First-principles data

We ran ωB97X-D3(BJ) on the transition state of the gas-phase reaction CoCp2 + Si(OCH3)(OSiH3)3 → Co(CH3O)Cp + Si(OSiH3)3(cyclo[CHCHCHCHCH]) (doublet path, step 1 of 2; second reactant: a molecular model of a methoxy group; surface modeled: silica) (remark: another of the model's groups binds in the highest saddle, which may lie too low; spin-contaminated) and found that its modulus of the imaginary frequency ω‡ is 37 cm^-1, its net Hirshfeld charge on the first reactant moiety is 0.26 e and its fragment spin population of reactant 1 is 0.98.

When the activated complex of the insertion B(CH3)3(g) + GeH2(g) → CH3B(CH3)GeH2CH3(g) (step 2 of 2 on the singlet surface) is calculated with ωB97X-D3(BJ), the modulus of the imaginary frequency ω‡ is 97 cm^-1 and the net Hirshfeld charge on the first reactant moiety is -0.15 e.

When TS(Sn(CH3)4 + O → Sn(CH2)(CH3)3 + OH, gas-phase abstraction) (triplet pathway) is calculated with ωB97X-D3(BJ), the modulus of the imaginary frequency ω‡ is 1488 cm^-1, the net Hirshfeld charge on the first reactant moiety is 0.15 e and the fragment spin population of reactant 1 is 0.56.

We ran ωB97X-D3(BJ) on the transition state of the gas-phase ligand exchange Ni(CH2CHCH2)Cp + SiF4 → NiCpF + SiF3CH2CHCH2 (step 1 of 2 on the singlet surface) (remark: spin-contaminated) and found that its modulus of the imaginary frequency ω‡ is 141 cm^-1, its r(Ni–Si) for the extra bond linking the two reactants is 2.70 Å, its Mayer bond order of the additional Ni–Si bond between the two reactants is 0.16, its net Hirshfeld charge on the first reactant moiety is 0.42 e and its magnitude of the fragment spin population of reactant 1 is 0.01.

When the transition state of the gas-phase abstraction Ru(MeCp)2 + OH → Ru(cyclo[C(CH2)CHCHCHCH])(MeCp) + H2O (S = 1/2 pathway) is calculated with ωB97X-D3(BJ), the modulus of the imaginary frequency ω‡ is 962 cm^-1, the net Hirshfeld charge on the first reactant moiety is 0.12 e and the fragment spin population of reactant 1 is 0.37.

When TS(Al(C2H5)3 + O → Al(C2H4)(C2H5)2 + OH, gas-phase abstraction) (triplet pathway) is calculated with ωB97X-D3(BJ), the modulus of the imaginary frequency ω‡ is 1622 cm^-1, the r(Al–O) for the extra bond linking the two reactants is 1.77 Å, the Mayer bond order of the additional Al–O bond between the two reactants is 1.01, the r(C–O) for the extra bond linking the two reactants is 2.39 Å, the Mayer bond order of the additional C–O bond between the two reactants is 0.12 and the net Hirshfeld charge on the first reactant moiety is 0.34 e.

We ran ωB97X-D3(BJ) on the transition state of the gas-phase ligand exchange RhHCl2 + SiH4 → RhH2Cl + SiH3Cl (singlet path) and found that its modulus of the imaginary frequency ω‡ is 221 cm^-1, its r(Rh–Si) for the extra bond linking the two reactants is 2.39 Å, its Mayer bond order of the additional Rh–Si bond between the two reactants is 0.71 and its net Hirshfeld charge on the first reactant moiety is -0.11 e.

We ran ωB97X-D3(BJ) on the saddle point for the gas-phase NbF5 + HBr → NbBrF4 + HF protonolysis reaction (on the singlet potential energy surface) and found that its modulus of the imaginary frequency ω‡ is 701 cm^-1 and its net Hirshfeld charge on the first reactant moiety is -0.03 e.

We ran ωB97X-D3(BJ) on the transition structure for formation of IrH(CO)3 and SiH3SiH2Cl via gas-phase ligand exchange of IrCl(CO)3 with Si2H6 (step 1 of 2 on the singlet surface) and found that its modulus of the imaginary frequency ω‡ is 156 cm^-1, its r(Ir–Si) for the extra bond linking the two reactants is 2.68 Å, its Mayer bond order of the additional Ir–Si bond between the two reactants is 0.28 and its net Hirshfeld charge on the first reactant moiety is 0.04 e.

We ran ωB97X-D3(BJ) on the transition state of the gas-phase silylation Cu(P(CH3)3)(acac) + Si2H6 → Cu(P(CH3)3)(SiH3) + SiH3OC(CH3)(CHC(CH3)(O)) (singlet path; acac: acetylacetonate) and found that its modulus of the imaginary frequency ω‡ is 172 cm^-1, its r(Cu–Si) for the extra bond linking the two reactants is 2.52 Å, its Mayer bond order of the additional Cu–Si bond between the two reactants is 0.33 and its net Hirshfeld charge on the first reactant moiety is 0.35 e.

When the transition structure for formation of TiH4 and SiH3I via gas-phase ligand exchange of TiH3I with SiH4 (on the singlet potential energy surface) is calculated with ωB97X-D3(BJ), the modulus of the imaginary frequency ω‡ is 149 cm^-1, the r(Ti–Si) for the extra bond linking the two reactants is 2.61 Å, the Mayer bond order of the additional Ti–Si bond between the two reactants is 0.42, the r(Ti–H) for the extra bond linking the two reactants is 2.08 Å, the Mayer bond order of the additional Ti–H bond between the two reactants is 0.19 and the net Hirshfeld charge on the first reactant moiety is -0.04 e.

We ran ωB97X-D3(BJ) on the transition state of the gas-phase abstraction Pt(CH3)2(cod) + O → Pt(cyclo[CH2CH2CHCHCH2CHCHCH])(CH3)2 + OH (triplet path; cod: 1,5-cyclooctadiene) and found that its modulus of the imaginary frequency ω‡ is 1893 cm^-1, its r(Pt–O) for the extra bond linking the two reactants is 2.20 Å, its Mayer bond order of the additional Pt–O bond between the two reactants is 0.62, its net Hirshfeld charge on the first reactant moiety is 0.32 e and its fragment spin population of reactant 1 is 1.11.